DFT results

When Ca2NiPt3 [R-3m] is calculated with AM05, the formation energy from the elements is -0.76 eV/atom.

When LaBiO2Se [P21/m] (+1.5% uniaxial strain along [001]) is calculated with r2SCAN, the unit-cell edge length a is 6.834 Å, the b-axis lattice constant is 4.083 Å, the cell parameter along the c axis is 7.997 Å, the density ρ is 7.147 g/cc, the mean nearest-neighbor separation is 2.483 Å and the smallest first-neighbour distance of lanthanum is 2.413 Å.

When Ca4As2BrI [No. 166] (sheared by +4.5% between the [11-20] and [1-100] axes) is calculated with HSE06, the theoretical minimum direct band gap is 2.299 eV.

When Mg4LaSi3 [P4/mmm] is calculated with PET-MAD-S 1.6 (machine-learned potential), the cell volume per atom is 21.3 Å³/atom.

When ordered Mg0.5Cd0.5O [No. 160] (at 8 GPa) is calculated with r²SCAN+D3(BJ), the cell volume per atom is 12.9 Å³/atom.

We ran PBEsol+U on LiHfNO [No. 59] and found that its theoretical band gap is 1.88 eV.

When VPt [P4/mmm] is calculated with r²SCAN-L, the electronic DOS in a window of about ±0.2 eV centered on the Fermi energy is 0.727 states/eV per atom and the avg. Fermi velocity v_F is 4.336 10⁵ m/s.

When BeHgCdO3 [Imm2] is calculated with PBEsol, the frequency of the lowest Γ-point optical mode (negative values denote imaginary frequencies) is -49.44 cm^-1.

We ran GFN1-xTB (tight binding) on B2NP [No. 160] (remark: without LO-TO splitting) and found that its ω_max(Γ) is 1011 cm^-1.

When Nb4Mo [No. 87] is calculated with r2SCAN, the electronic DOS in a window of about ±0.2 eV centered on the Fermi energy is 1.120 states/eV per atom, the isotropically averaged Drude plasma energy is 7.415 eV, the Drude ħω_p (ab-plane component) is 7.031 eV, the Drude plasma frequency for light polarized along c is 8.129 eV, the direction-averaged ρλ is 5.377 10⁻¹⁶ Ω m² and the product of resistivity and electron mean free path in the ab plane is 6.082 10⁻¹⁶ Ω m².

When BaAu2Si2 [I4/mmm] is calculated with vdW-DF-cx, the cell volume per atom is 20.8 Å³/atom.

When SrAg2O2 [No. 141] is calculated with PBEsol (remark: without LO-TO splitting), the ω_max(Γ) is 546 cm^-1.

When In2GaBP3Sb [Amm2] is calculated with TM (remark: doubtful: the cell isn't fully relaxed), the harmonic mean of the directional hole effective masses is 0.173 m_e and the energy of mixing ΔE_mix (reference states: In3BP3Sb and Ga3BP3Sb, both in space group Amm2) is 28.88 meV per atom.

We ran HSE06 on ordered Cd0.75Zn0.25Se [No. 121] and found that its theoretical band gap is 1.62 eV.

When HgYAuGa [No. 216] is calculated with HSE06 (remark: without LO-TO splitting), the ω_max(Γ) is 162 cm^-1.

We ran PBEsol on SrCdBiF [P4/nmm] (-2% uniaxial strain along [110]) and found that its frequency of the lowest Γ-point optical mode (negative values denote imaginary frequencies) is 38.33 cm^-1.